Simulation summary

With HSE06 on r2SCAN geometries, we obtain for an O atom (bonded to 1 In, 2 Ga and 1 Zn; to 1 In and 2 Ga without the defect; 3.59 Å from the defect) at interstitial H (charge -1; as a hydroxyl; nearest metals Zn at 2.5 Å, Ga at 2.6 Å, Ga at 2.6 Å, Zn at 2.7 Å and In at 3.0 Å) in amorphous InGaZnO4 (remark: such values missed their lab check; a learned potential made the glass; it may ionize in a larger cell; metals trap two of the electrons, and in HSE06 such forms are almost never as stable as charge +1; includes a lasting rearrangement of the glass) a ¹⁷O QCC (C_Q) of -4.32 MHz.